DFT results

crystal & case & functional & remark & XPS chemical shift ΔEb of the In 3d level relative to its mean in the defect-free film [eV] \\
\hline
amorphous InGaZnO4 (a-InGaZnO4) & In atom (neighbours O at 2.07, 2.12, 2.13, 2.14 and 2.36 Å; nearest metal Zn at 3.20 Å; 2.57 Å from the defect) at an O vacancy (charge +2; the missing O was bonded to 1 In, 1 Ga and 1 Zn; nearest metals Zn at 2.3 Å, In at 2.6 Å, Ga at 2.7 Å, Zn at 3.2 Å and In at 3.4 Å) & HSE06 ΔSCF on r2SCAN geometries & not checked against measurements; a learned potential made the glass; without the cell's charged background, about 0.2 eV higher per unit of positive charge & 0.23 \\